First-principles data

According to GGA-PBE, bismuth iron aluminum oxide (Bi₂FeAlO₆) in R3 (+1.6% biaxial strain in the (11-20) plane) has a net moment of 0.50 μB/atom.
At the revPBE level, hafnium(IV) selenide in P4₂/nmc (at 0.5 GPa) shows a volume of 24.2 Å³/atom.
At the WC level, VWO5 in I4mm (on the lattice of HfWO5) shows a density of states within about 0.2 eV of the Fermi level of 0.342 states/eV per atom, a spin polarisation near the Fermi level of 82.56 % and a largest spin moment on one atom of 0.898 μB.
According to HSE06@PBE, sodium magnesium arsenide (NaMgAs) in P4/nmm (-1.5% uniaxial strain along [001]) has a theoretical band gap of 1.70 eV.
According to GGA-PBEsol, sodium tin lead iodide (Na₂SnPbI₆) in P4/mmm has an energy of formation of -0.82 eV/atom.
According to GGA-PBE, Cd4S3Te in Amm2 (+2% biaxial strain in the (010) plane) has a longest distance from S to its first shell of neighbours of 2.661 Å and a strain normal to the (010) plane of -1.748 %.
According to DFT-LDA, sodium cadmium telluride (Na₂Cd₃Te₄) in P4̄3m (on the lattice of Na2Mg3Te4) (remark: without LO-TO splitting) has a top optical phonon of 235 cm-1.
According to MACE-MPA-0 (machine-learned potential), gold indium oxide (AuInO₂) in R3̄m (on the lattice of AgInO2) has a lowest optical phonon at the zone centre (negative if imaginary) of 83.98 cm⁻¹.